Computed values

1. CoNi2Si6 (space group No. 71), (100) facet, 5.7 Å thick: LDA vacuum work function 5.06 eV
2. NiFe (space group No. 187): rSCAN density of states N(E) averaged over approximately EF ± 0.4 eV 0.796 states/eV per atom, spin polarization ratio near the Fermi energy -66.77 %, largest local magnetic moment (spin contribution) 2.712 μB [measured: Fe0.5Ni0.5 (alloy, Fm-3m): ordered moment = 2.54 μB (single crystal, for Fe, 300 K, disordered, neutron scattering)]
3. γ-CuI (space group No. 216), (110) facet, 14.7 Å thick: optB86b-vdW+U (remark: doubtful: it includes the strain energy of another functional's geometry) specific surface energy 0.28 J m⁻²
4. 1T-PtSSe, 2D sheet, 5-layer slab: LDA (remark: doubtful) vacuum work function 5.83 eV
5. Li3Mo2AlO6 (space group No. 12): PBE (remark: doubtful: it includes the strain energy of another functional's geometry) E_form -2.15 eV per atom
6. ordered SrAl0.75Ga0.25SiH (space group No. 156): r2SCAN average electron effective mass 0.26 m_0
7. CsO (space group No. 71), (010) facet, 12.7 Å thick: r2SCAN ionisation energy 2.36 eV
8. AgAuAs2O6 (space group No. 15): PBE average electron effective mass 0.84 m_0
9. FeCoNi (space group No. 44): PBE a-axis length 2.474 Å, b-axis lattice constant 3.577 Å, c 7.574 Å, crystal density 8.596 g/cm^3, mean nearest-neighbor separation 2.474 Å, minimum atomic pair distance r_min 2.474 Å
10. ordered InSb0.25P0.75 (space group No. 215): MACE-MPA-0+D3(BJ) (machine-learned potential) cell volume per atom 28.0 Å^3/atom
11. TaW (space group Cmmm), (100) surface, 4.8 Å film: PBEsol specific surface energy 3.74 J m⁻²
12. NbMoS2Se2, 2D sheet: PBE+SOC (remark: doubtful) vacuum work function 5.64 eV
13. ordered ZrS1.5Se0.5 (space group No. 156), neutral S vacancy defect (VS) (site 3 of 3), supercell size: 54 atoms, reference: pure elements: r2SCAN+D3(BJ) (remark: doubtful) formation energy E_f 3.87 eV
14. Pd2SnGe (space group Pmn21), (100) surface, 5.3 Å film: PBEsol (remark: doubtful) density of states N(E) averaged over approximately EF ± 0.2 eV 0.450 states/eV per atom
15. InGaAl2P4 (space group R3m), (11-20) surface, 9.8 Å film: r2SCAN electron affinity (EA) 4.42 eV
16. SnPt2S6, 2D sheet: HSE03 calculated largest energy gap near the Fermi level 2.195 eV, calculated energy separation between the highest filled and lowest empty states 2.195 eV
17. 3C-AlN, (110) facet, 4.6 Å thick: WC electron affinity (EA) 3.63 eV [measured: AlN (wurtzite, P63mc): electron affinity = 1.9 eV (298 K)]
18. L12 PtAu3, (111) facet, 7.0 Å thick: PBEsol (remark: doubtful: the k-mesh, or the interpolation on it, may be too coarse) density of states N(E) averaged over approximately EF ± 0.2 eV 0.417 states/eV per atom
19. double perovskite Cs2AgInBr6 (space group No. 225): SevenNet-l3i5 (machine-learned potential) cell volume per atom 35.4 Å^3/atom
20. CsRbKCrF6 (space group No. 216): r2SCAN calculated bandgap energy 3.59 eV
21. Tl2SnCl6 (space group No. 225), (111) facet, 11.9 Å thick: HSE06@PBE ionisation energy 8.26 eV
22. HfTi2CN2 (space group No. 107): PBE crystal density 8.189 g/cm^3, mean nearest-neighbor separation 2.120 Å, average nearest-neighbor distance around Ti (CN = 6) 2.192 Å
23. ordered AlP0.25As0.5Sb0.25 (space group No. 160): SevenNet-0 (machine-learned potential) cell volume per atom 24.2 Å^3/atom
24. CuSi2P3 (space group P3m1), (11-20) surface, 3.7 Å film: PBE electron affinity (EA) 4.50 eV
25. ordered Sc0.5Ga0.5N (space group No. 156), (11-20) facet, 6.8 Å thick: PBEsol electron affinity (EA) 2.54 eV
26. Ba5SrO6 (space group No. 12), K substituting for Ba (KBa) (site 1 of 3), 1/10 substitution: PBEsol (remark: doubtful: the moment doesn't fit the electron count, so bands are partly filled on this k-mesh) calculated largest energy gap near the Fermi level 2.339 eV, calculated energy separation between the highest filled and lowest empty states 0.000 eV
27. Sn2PbMg3Se6 (space group C2/m): PET-OMat-S (machine-learned potential) E_form -0.82 eV per atom
28. ordered W0.5Mo0.5Si2 (space group No. 12), neutral Mo vacancy defect (VMo), supercell size: 36 atoms, reference: pure elements: PBEsol formation energy E_f 3.87 eV
29. ScIn5N6 (space group R3), C substituting for N (site 3 of 4), 1 in 12: PBE net spin magnetisation per cell 1 μB, largest local magnetic moment (spin contribution) 0.662 μB
30. marcasite FeTe2 (space group Pnnm), (010) surface, 9.1 Å film: LDA (remark: doubtful) vacuum work function 4.94 eV
31. ordered Hf0.5Zr0.5O2 (space group No. 59), (100) facet, 3.6 Å thick: PBE calculated bandgap energy 3.74 eV
32. L12 Fe3Pt (space group Pm-3m): PBE a-axis length 3.735 Å, crystal density 11.55 g/cm^3, mean nearest-neighbor separation 2.641 Å, minimum atomic pair distance r_min 2.641 Å [measured: a = 3.73 Å (L1_2 cubic)]